Computed values

When a Sn-on-Zn substitution complexed with a vacancy on the Zn sublattice in wurtzite ZnO (P63mc) (charge +1, spin 1/2, about C1 symmetry, nucleus: Zn with 4 O at 1.93 to 2.01 Å, 2.01 Å from the atom with the most spin) is calculated with PBEsol on HSE06 geometries (remark: the isotropic part lacks core polarization), the isotropic hyperfine coupling constant of ⁶⁷Zn is -12.9 MHz and the axial component (A∥ − A_iso)/2 of the ⁶⁷Zn hyperfine tensor is 2.55 MHz.

We ran r2SCAN on HSE06 geometries on a F-on-O substitution complexed with an interstitial F atom in InGaZnO4 (P2/m) (Ga and Zn ordered in rows, charge +2, spin 1, on the O site with 2 Ga and 2 Zn at a mean 1.99 Å, about C1 symmetry, nucleus: Zn with 5 O at 1.96 to 2.13 Å, 5.05 Å from the atom with the most spin) (remark: the defect's images may have set the spin's place; the isotropic part lacks core polarization) and found that its isotropic hyperfine coupling constant of ⁶⁷Zn is -12.4 MHz and its axial component (A∥ − A_iso)/2 of the ⁶⁷Zn hyperfine tensor is 1.21 MHz.